DFT results

| crystal | case | method | remark | result |
|---|---|---|---|---|
| the first transition state in the aqueous cleavage of the Al-O bond of Al(OH)2(H2O)-OAl(OH)2(H2O) (a cluster model of Al2O3) by H2PO4⁻ | 3 further explicit waters, etchant at 1 mol/L, a path on which the metal first binds the new group; at this point: Al-O forms and H transfer | ωB97M-V/SMD//B3LYP-D4 | - | WBI(Al–O_leaving) 0.41; partial charge on the central Al from IAO population analysis 1.49 e; IAO partial charge of the leaving oxygen atom -0.89 e; Wiberg bond index of the forming Al–O bond 0.20 |
| rutile TiO2, clean (110) surface | ordered monolayer of the thiol C6H5F9S (R-SH → RS* + H*, R = 1H,1H,2H,2H-perfluorohexyl, H* on a surface anion) | r2SCAN+rVV10 on rev-vdW-DF2 geometries | this kind of calculation missed its lab check; sensitive to the slab's thickness; at one density or more, protons moved, so the layer isn't quite the equation's product | energetically most favorable coverage on a per-molecule basis (out of 2.09, 2.61 and 3.49) 2.09 molecules/nm² |
| amorphous 1:4:1 indium-gallium-zinc oxide | Ga atom (bonded to 4 O; 3.58 Å from the defect) at an O vacancy holding one H (charge +1; as H on metal; the missing O was bonded to 3 Ga; nearest metals Ga at 1.7 Å, Ga at 1.9 Å, Ga at 2.4 Å, Ga at 3.6 Å and Ga at 3.8 Å) | r2SCAN | not checked against measurements; a learned potential made the glass; without the cell's charged background, about 0.2 eV higher per unit of positive charge; with the core hole its sign may differ | initial-state contribution to the Ga 1s binding energy shift from the average over Ga atoms in the defect-free film 0.20 eV; initial-state Ga 1s core-level binding energy shift relative to the same atom in the defect-free structure 0.28 eV |
| polar Pca2_1 Hf0.5Zr0.5O2(001) slab between the (110) faces of two tungsten electrodes shorted together | 8 cation planes thick, ordered alloy, bcc W strained to fit the film, abrupt single-domain model, polarization counted from cubic fluorite, with Mo in place of all the outermost cations and 1 O added for each outermost cation at its top interface, polarized toward the top interface | r2SCAN+rVV10 | not checked against measurements | zero-field surface-normal polarization of the local structure at mid-thickness (cubic fluorite taken as P = 0) 60.2 μC/cm2; displacement field D in the middle of the film 61.9 μC/cm2; out-of-plane strain at the film center relative to bulk with the same in-plane lattice parameters -0.3 %; bulk-averaged out-of-plane polar cation–anion offset Δz_bulk 0.29 Å |